Simulation summary

crystal  space group  case  functional  ⟨δ⟩ relative to Ru metal [mm/s]
orthorhombic Zr₄Ru₃Ir  Pmmm, No. 47  Mössbauer signal from 99Ru nuclei  r²SCAN  -0.07
NiRu3As4  Pm  99Ru Mössbauer spectrum  r²SCAN  -0.56
hexagonal Ca₂Ru₁₂P₇  P6̄, No. 174  Mössbauer signal from 99Ru nuclei  r²SCAN  -0.43
tetragonal FeRu₅Al₄  P4/mmm, No. 123  Mössbauer signal from 99Ru nuclei  r²SCAN  -0.33